Computed values

Compound  Symmetry  Case  Method  Remark  Surface energy [J/m2]
Cr2Pd2C(10-11) surface  R-3m, no. 166  4.8 Å thin film  HSE  doubtful: it includes the strain energy of another functional's geometry  0.6